Calculations on a Ga atom (bonded to 4 O; 3.91 Å from the defect) at an O vacancy (charge +2; the missing O was bonded to 2 Ga and 1 Zn; nearest metals Ga at 2.3 Å, Zn at 2.6 Å, Ga at 3.0 Å, Ga at 3.4 Å and Zn at 3.4 Å) in a-InGaZnO4 with LAK on r2SCAN geometries (remark: such values missed their lab check; a learned potential made the glass; the sign means little, as η is near 1) yield a gallium-71 quadrupolar coupling C_Q of 9.0 MHz.